First-principles data

BiAuF6 (space group Fm-3m)
functional: HSE06
theoretical electronic band gap: 0.00 eV